Task: estimate the DFT (LDA) result for InNiSn (P4/nmm) (remark: doubtful: it includes the strain energy of another functional's geometry).
Answer: E_form -0.1 eV/atom

Q: What does r²SCAN-L give for BaMgHg2Al2 (P-3m1)?
A: The E_form is -0.2 eV/atom.